Simulation summary

With LAK on r2SCAN geometries, we obtain for an O atom (bonded to 1 In, 1 Ga and 1 Zn; to 1 In, 2 Ga and 1 Zn without the defect; 3.60 Å from the defect) at interstitial H (charge -1; as a hydroxyl; nearest metals Ga at 2.5 Å, In at 2.7 Å, In at 2.9 Å, In at 2.9 Å and Zn at 3.0 Å) in InGaZnO4 in the amorphous phase (remark: such values missed their lab check; a learned potential made the glass; it may ionize in a larger cell; metals trap two of the electrons, and in HSE06 such forms are almost never as stable as charge +1; includes a lasting rearrangement of the glass) a quadrupole coupling C_Q of ¹⁷O of 3.88 MHz.